Relaxed structures from a DFT study of pyridine adsorbed on fluorinated hexagonal La2O3(0001), with 15.0 F per nm²

They can include metastable forms and reference structures, such as a clean host or a free molecule. Learned potentials proposed many of the starting structures, and made any amorphous part.

A slab (C5F18H5La36NO45), relaxed in r2SCAN+rVV10 with the first 45 atoms held:
110
Lattice="11.7859 0 0 -5.893 10.2069 0 0 0 32" pbc="T T F"
O 1.963 1.134 5
O 5.891 1.134 5
O 9.82 1.134 5
O -0.001 4.536 5
O 3.927 4.536 5
O 7.856 4.536 5
O -1.966 7.938 5
O 1.963 7.938 5
O 5.891 7.938 5
La -0.001 2.267 5.603
La 3.928 2.267 5.603
La 7.856 2.267 5.603
La -1.965 5.67 5.603
La 1.963 5.67 5.603
La 5.892 5.67 5.603
La -3.93 9.072 5.603
La -0.001 9.072 5.603
La 3.928 9.072 5.603
O 3.926 0 7.106
O 7.855 0 7.106
O 11.784 0 7.106
O 1.962 3.402 7.106
O 5.891 3.402 7.106
O 9.82 3.402 7.106
O -0.002 6.805 7.106
O 3.926 6.805 7.106
O 7.855 6.805 7.106
La 1.96 1.131 8.585
La 5.888 1.131 8.585
La 9.817 1.131 8.585
La -0.005 4.533 8.585
La 3.924 4.533 8.585
La 7.853 4.533 8.585
La -1.969 7.936 8.585
La 1.96 7.936 8.585
La 5.888 7.936 8.585
O -0.004 2.265 9.241
O 3.924 2.265 9.241
O 7.853 2.265 9.241
O -1.968 5.668 9.241
O 1.96 5.668 9.241
O 5.889 5.668 9.241
O -3.933 9.07 9.241
O -0.004 9.07 9.241
O 3.924 9.07 9.241
O 2.006 1.099 10.953
O -2.027 7.898 10.979
O 5.873 7.994 10.975
O 9.705 1.038 11.111
O 5.89 1.279 11.12
O 3.965 4.523 11.14
O 7.94 4.485 11.147
O -0.013 4.569 11.117
O 1.981 7.909 11.142
La 0.022 2.173 11.741
La 3.814 2.257 11.668
La 7.883 2.252 11.736
La 1.971 5.631 11.741
La -1.913 5.74 11.726
La 5.965 5.788 11.719
La 3.942 8.984 11.702
La -3.932 9.084 11.732
La -0.098 9.104 11.748
O 1.739 2.995 13.174
O -0.293 7.228 13.23
O 4.453 6.739 13.264
O -4.071 7.241 13.389
O -2.138 10.01 13.373
O -5.606 10.198 13.385
O -1.31 2.866 13.523
O 1.185 9.958 13.543
F 6.169 4.367 13.674
F 4.308 2.546 14.07
O 1.935 5.674 14.139
F -2.122 5.361 14.231
F 3.643 9.199 14.176
F 7.825 2.429 14.273
La 2.171 1.195 14.753
La 0.147 4.282 14.827
La -2.083 7.82 14.777
La 1.592 7.865 14.81
La 5.827 8.133 14.782
La 3.988 4.912 14.922
La 5.918 1.021 15.111
La 9.933 1.222 15.085
La 7.8 4.56 15.595
F -3.929 9.151 15.642
F 0.226 2.077 15.846
F 2.326 3.566 15.925
F 5.926 5.997 15.937
F -0.134 6.395 15.921
F -0.237 8.999 15.894
F 3.524 7.05 15.984
F 5.88 3.253 16.142
F 9.728 3.369 16.247
F 7.941 0.613 16.307
F 3.903 0.89 16.28
F 5.149 9.772 16.312
F -3.217 6.571 16.429
H 7.793 2.259 18.074
N 7.661 4.316 18.234
H 7.524 6.339 18.569
C 7.662 3.088 18.764
C 7.505 5.366 19.047
C 7.506 2.861 20.122
C 7.338 5.227 20.416
H 7.516 1.848 20.503
C 7.338 3.952 20.963
H 7.211 6.106 21.035
H 7.209 3.81 22.029

A slab (C5F18H5La36NO45), relaxed in r2SCAN+rVV10 with the first 45 atoms held:
110
Lattice="11.7859 0 0 -5.893 10.2069 0 0 0 32" pbc="T T F"
O 1.963 1.134 5
O 5.891 1.134 5
O 9.82 1.134 5
O -0.001 4.536 5
O 3.927 4.536 5
O 7.856 4.536 5
O -1.966 7.938 5
O 1.963 7.938 5
O 5.891 7.938 5
La -0.001 2.267 5.603
La 3.928 2.267 5.603
La 7.856 2.267 5.603
La -1.965 5.67 5.603
La 1.963 5.67 5.603
La 5.892 5.67 5.603
La -3.93 9.072 5.603
La -0.001 9.072 5.603
La 3.928 9.072 5.603
O 3.926 0 7.106
O 7.855 0 7.106
O 11.784 0 7.106
O 1.962 3.402 7.106
O 5.891 3.402 7.106
O 9.82 3.402 7.106
O -0.002 6.805 7.106
O 3.926 6.805 7.106
O 7.855 6.805 7.106
La 1.96 1.131 8.585
La 5.888 1.131 8.585
La 9.817 1.131 8.585
La -0.005 4.533 8.585
La 3.924 4.533 8.585
La 7.853 4.533 8.585
La -1.969 7.936 8.585
La 1.96 7.936 8.585
La 5.888 7.936 8.585
O -0.004 2.265 9.241
O 3.924 2.265 9.241
O 7.853 2.265 9.241
O -1.968 5.668 9.241
O 1.96 5.668 9.241
O 5.889 5.668 9.241
O -3.933 9.07 9.241
O -0.004 9.07 9.241
O 3.924 9.07 9.241
O 2.011 1.101 10.962
O -2.029 7.901 10.976
O 5.892 7.995 10.968
O 9.71 1.037 11.098
O 5.878 1.282 11.118
O 3.952 4.525 11.131
O -0.006 4.57 11.13
O 1.977 7.91 11.133
O 7.937 4.475 11.165
La 0.015 2.173 11.748
La 7.882 2.234 11.724
La 3.812 2.269 11.685
La -1.913 5.742 11.708
La 5.948 5.788 11.719
La 3.945 8.972 11.688
La -3.925 9.083 11.729
La -0.101 9.101 11.741
La 1.978 5.644 11.771
O 1.716 3.006 13.178
O 4.445 6.799 13.217
O -0.274 7.229 13.223
O -4.054 7.163 13.397
O -2.148 10.019 13.398
O -5.551 10.189 13.377
O 1.134 9.954 13.537
O -1.321 2.837 13.556
F 6.106 4.337 13.666
F 4.282 2.564 14.121
F 3.646 9.282 14.126
F -2.054 5.346 14.192
O 1.97 5.696 14.193
F 7.807 2.393 14.256
La 5.807 8.154 14.745
La 2.145 1.175 14.754
La 0.178 4.289 14.816
La -2.071 7.799 14.779
La 1.596 7.931 14.828
La 5.898 1.017 15.122
La 3.967 4.923 15.055
La 9.905 1.239 15.152
La 7.806 4.605 15.41
F -3.916 9.116 15.643
F 0.192 2.102 15.878
F 2.283 3.499 15.902
F 5.992 6.028 15.89
F -0.114 6.41 15.913
F 3.607 7.199 15.921
F -0.296 9.008 15.902
F 7.924 0.319 16.195
F 6.074 3.22 16.213
F 3.879 0.964 16.326
F 9.573 3.366 16.303
F 5.178 9.781 16.309
F -3.129 6.461 16.431
H 3.706 2.828 17.73
N 4.042 4.865 17.765
H 4.412 6.876 17.988
C 3.956 3.671 18.364
C 4.357 5.93 18.512
C 4.182 3.498 19.721
C 4.596 5.844 19.875
H 4.103 2.509 20.155
H 4.849 6.736 20.433
C 4.509 4.604 20.492
H 4.694 4.502 21.555

A slab (C5F18H5La36NO45), relaxed in r2SCAN+rVV10 with the first 45 atoms held:
110
Lattice="11.7859 0 0 -5.893 10.2069 0 0 0 32" pbc="T T F"
O 1.963 1.134 5
O 5.891 1.134 5
O 9.82 1.134 5
O -0.001 4.536 5
O 3.927 4.536 5
O 7.856 4.536 5
O -1.966 7.938 5
O 1.963 7.938 5
O 5.891 7.938 5
La -0.001 2.267 5.603
La 3.928 2.267 5.603
La 7.856 2.267 5.603
La -1.965 5.67 5.603
La 1.963 5.67 5.603
La 5.892 5.67 5.603
La -3.93 9.072 5.603
La -0.001 9.072 5.603
La 3.928 9.072 5.603
O 3.926 0 7.106
O 7.855 0 7.106
O 11.784 0 7.106
O 1.962 3.402 7.106
O 5.891 3.402 7.106
O 9.82 3.402 7.106
O -0.002 6.805 7.106
O 3.926 6.805 7.106
O 7.855 6.805 7.106
La 1.96 1.131 8.585
La 5.888 1.131 8.585
La 9.817 1.131 8.585
La -0.005 4.533 8.585
La 3.924 4.533 8.585
La 7.853 4.533 8.585
La -1.969 7.936 8.585
La 1.96 7.936 8.585
La 5.888 7.936 8.585
O -0.004 2.265 9.241
O 3.924 2.265 9.241
O 7.853 2.265 9.241
O -1.968 5.668 9.241
O 1.96 5.668 9.241
O 5.889 5.668 9.241
O -3.933 9.07 9.241
O -0.004 9.07 9.241
O 3.924 9.07 9.241
O 2.008 1.102 10.955
O -2.031 7.898 10.979
O 5.874 7.996 10.975
O 9.705 1.037 11.108
O 5.892 1.281 11.122
O 3.965 4.526 11.145
O 7.939 4.481 11.146
O -0.014 4.567 11.12
O 1.98 7.908 11.134
La 0.021 2.171 11.744
La 3.817 2.258 11.668
La 7.886 2.25 11.742
La 1.968 5.635 11.742
La -1.916 5.739 11.721
La 5.969 5.79 11.719
La 3.939 8.982 11.7
La -3.932 9.088 11.732
La -0.1 9.1 11.744
O 1.736 3.008 13.179
O -0.299 7.221 13.228
O 4.457 6.744 13.261
O -4.075 7.242 13.386
O -2.128 10.023 13.377
O -5.587 10.202 13.39
O -1.316 2.849 13.526
O 1.182 9.95 13.524
F 6.18 4.359 13.672
F 4.308 2.556 14.07
O 1.934 5.699 14.139
F -2.136 5.347 14.22
F 3.656 9.214 14.17
F 7.826 2.418 14.304
La 2.174 1.199 14.757
La 0.148 4.29 14.813
La -2.085 7.805 14.767
La 1.598 7.892 14.828
La 5.833 8.14 14.784
La 3.981 4.925 14.904
La 5.912 1.009 15.095
La 9.936 1.226 15.112
La 7.79 4.556 15.606
F -3.914 9.149 15.639
F 0.235 2.093 15.85
F 2.326 3.589 15.928
F 5.926 5.994 15.921
F -0.135 6.391 15.933
F -0.268 8.997 15.886
F 3.535 7.066 15.979
F 7.938 0.449 16.228
F 5.875 3.248 16.155
F 9.755 3.403 16.247
F 3.908 0.927 16.293
F 5.174 9.783 16.314
F -3.179 6.544 16.435
N 7.744 4.277 18.272
H -2.268 5.325 18.332
H 5.984 3.223 18.395
C 8.789 4.792 18.933
C 6.81 3.622 18.971
C 6.885 3.454 20.345
C 8.941 4.669 20.304
H -1.981 5.103 20.79
H 6.103 2.914 20.863
C 7.97 3.987 21.024
H 8.06 3.872 22.098

A slab (C5F18H5La36NO45), relaxed in r2SCAN+rVV10 with the first 45 atoms held:
110
Lattice="11.7859 0 0 -5.893 10.2069 0 0 0 32" pbc="T T F"
O 1.963 1.134 5
O 5.891 1.134 5
O 9.82 1.134 5
O -0.001 4.536 5
O 3.927 4.536 5
O 7.856 4.536 5
O -1.966 7.938 5
O 1.963 7.938 5
O 5.891 7.938 5
La -0.001 2.267 5.603
La 3.928 2.267 5.603
La 7.856 2.267 5.603
La -1.965 5.67 5.603
La 1.963 5.67 5.603
La 5.892 5.67 5.603
La -3.93 9.072 5.603
La -0.001 9.072 5.603
La 3.928 9.072 5.603
O 3.926 0 7.106
O 7.855 0 7.106
O 11.784 0 7.106
O 1.962 3.402 7.106
O 5.891 3.402 7.106
O 9.82 3.402 7.106
O -0.002 6.805 7.106
O 3.926 6.805 7.106
O 7.855 6.805 7.106
La 1.96 1.131 8.585
La 5.888 1.131 8.585
La 9.817 1.131 8.585
La -0.005 4.533 8.585
La 3.924 4.533 8.585
La 7.853 4.533 8.585
La -1.969 7.936 8.585
La 1.96 7.936 8.585
La 5.888 7.936 8.585
O -0.004 2.265 9.241
O 3.924 2.265 9.241
O 7.853 2.265 9.241
O -1.968 5.668 9.241
O 1.96 5.668 9.241
O 5.889 5.668 9.241
O -3.933 9.07 9.241
O -0.004 9.07 9.241
O 3.924 9.07 9.241
O 2.007 1.103 10.955
O -2.032 7.898 10.978
O 5.874 7.997 10.975
O 9.705 1.038 11.109
O 5.892 1.281 11.122
O 3.964 4.526 11.145
O 7.939 4.48 11.146
O -0.015 4.566 11.12
O 1.98 7.909 11.133
La 0.021 2.171 11.745
La 7.886 2.25 11.742
La 3.817 2.258 11.668
La 1.967 5.636 11.742
La -1.916 5.739 11.721
La 5.969 5.79 11.718
La 3.938 8.983 11.7
La -3.933 9.088 11.732
La -0.1 9.1 11.743
O 1.736 3.009 13.181
O -0.299 7.22 13.226
O 4.458 6.744 13.26
O -4.076 7.241 13.384
O -2.128 10.023 13.378
O -5.585 10.202 13.391
O -1.315 2.848 13.529
O 1.18 9.948 13.524
F 6.181 4.356 13.67
F 4.307 2.554 14.07
O 1.934 5.701 14.139
F -2.135 5.346 14.22
F 3.657 9.215 14.169
F 7.827 2.414 14.306
La 2.173 1.199 14.758
La 0.149 4.291 14.814
La -2.085 7.805 14.765
La 1.599 7.895 14.831
La 5.834 8.139 14.784
La 3.98 4.925 14.901
La 5.911 1.007 15.095
La 9.937 1.226 15.115
La 7.79 4.554 15.604
F -3.913 9.149 15.639
F 0.235 2.095 15.853
F 2.326 3.591 15.929
F 5.924 5.992 15.92
F -0.135 6.392 15.934
F -0.271 8.996 15.886
F 3.536 7.066 15.979
F 7.939 0.429 16.221
F 5.875 3.246 16.153
F 3.907 0.928 16.293
F 9.746 3.4 16.256
F 5.178 9.783 16.315
F -3.183 6.546 16.43
N 7.705 4.317 18.274
H -2.268 5.295 18.343
H 5.899 3.34 18.388
C 8.747 4.826 18.943
C 6.72 3.74 18.972
C 8.845 4.776 20.324
C 6.738 3.649 20.355
H -2.078 5.202 20.818
H 5.916 3.173 20.873
C 7.82 4.176 21.044
H 7.866 4.121 22.125

A slab (C5F18H5La36NO45), relaxed in r2SCAN+rVV10 with the first 45 atoms held:
110
Lattice="11.7859 0 0 -5.893 10.2069 0 0 0 32" pbc="T T F"
O 1.963 1.134 5
O 5.891 1.134 5
O 9.82 1.134 5
O -0.001 4.536 5
O 3.927 4.536 5
O 7.856 4.536 5
O -1.966 7.938 5
O 1.963 7.938 5
O 5.891 7.938 5
La -0.001 2.267 5.603
La 3.928 2.267 5.603
La 7.856 2.267 5.603
La -1.965 5.67 5.603
La 1.963 5.67 5.603
La 5.892 5.67 5.603
La -3.93 9.072 5.603
La -0.001 9.072 5.603
La 3.928 9.072 5.603
O 3.926 0 7.106
O 7.855 0 7.106
O 11.784 0 7.106
O 1.962 3.402 7.106
O 5.891 3.402 7.106
O 9.82 3.402 7.106
O -0.002 6.805 7.106
O 3.926 6.805 7.106
O 7.855 6.805 7.106
La 1.96 1.131 8.585
La 5.888 1.131 8.585
La 9.817 1.131 8.585
La -0.005 4.533 8.585
La 3.924 4.533 8.585
La 7.853 4.533 8.585
La -1.969 7.936 8.585
La 1.96 7.936 8.585
La 5.888 7.936 8.585
O -0.004 2.265 9.241
O 3.924 2.265 9.241
O 7.853 2.265 9.241
O -1.968 5.668 9.241
O 1.96 5.668 9.241
O 5.889 5.668 9.241
O -3.933 9.07 9.241
O -0.004 9.07 9.241
O 3.924 9.07 9.241
O 2.008 1.099 10.962
O -2.027 7.899 10.976
O 5.894 7.991 10.967
O 9.71 1.042 11.101
O 5.88 1.282 11.114
O 3.95 4.526 11.123
O -0.006 4.573 11.128
O 1.977 7.915 11.134
O 7.936 4.471 11.173
La 0.018 2.177 11.746
La 7.88 2.231 11.725
La 3.81 2.272 11.683
La -1.911 5.741 11.709
La 5.942 5.785 11.72
La 3.948 8.97 11.685
La -3.924 9.082 11.725
La -0.103 9.104 11.741
La 1.983 5.646 11.775
O 1.716 3.027 13.158
O 4.421 6.8 13.192
O -0.257 7.223 13.209
O -4.06 7.158 13.413
O -2.157 10.007 13.381
O -5.541 10.192 13.372
O -1.304 2.844 13.575
O 1.115 9.962 13.558
F 6.083 4.395 13.708
F 4.311 2.566 14.098
F 3.646 9.323 14.111
F -2.06 5.344 14.194
O 1.982 5.699 14.222
F 7.798 2.423 14.269
La 2.15 1.163 14.739
La 5.812 8.163 14.738
La 0.185 4.297 14.813
La -2.065 7.809 14.777
La 1.596 7.949 14.822
La 3.954 4.961 15.097
La 5.898 1.039 15.15
La 9.91 1.262 15.167
La 7.792 4.634 15.424
F -3.917 9.108 15.641
F 2.386 3.408 15.832
F 3.698 7.272 15.831
F 0.205 2.139 15.906
F -0.162 6.434 15.861
F -0.277 9.013 15.916
F 5.973 6.037 15.963
F 7.933 0.336 16.22
F 6.014 3.279 16.227
F 3.879 0.892 16.293
F 9.549 3.377 16.332
F 5.203 9.814 16.296
F -3.112 6.474 16.447
N 2.272 5.592 17.704
H 1.483 3.691 17.778
H 2.921 7.542 17.85
C 1.324 4.72 18.078
C 2.121 6.86 18.116
C 0.186 5.081 18.787
C 1.016 7.31 18.826
H -0.555 4.328 19.028
C 0.014 6.408 19.149
H 0.946 8.355 19.099
H -0.877 6.732 19.672
